DFT results

Q: What does HSE06 on r2SCAN geometries give for an In atom (bonded to 6 O; 3.71 Å from the defect) at an O vacancy holding one H (charge +1; as H on metal; the missing O was bonded to 3 In and 1 Zn; nearest metals Zn at 2.1 Å, In at 2.1 Å, In at 2.6 Å, In at 2.8 Å and Ga at 3.0 Å) in am-InGaZnO4 (remark: such values missed their lab check, which had only other elements; a learned potential made the glass; the structure isn't a minimum in HSE06)?
A: The quadrupole coupling C_Q of ¹¹⁵In is 262 MHz.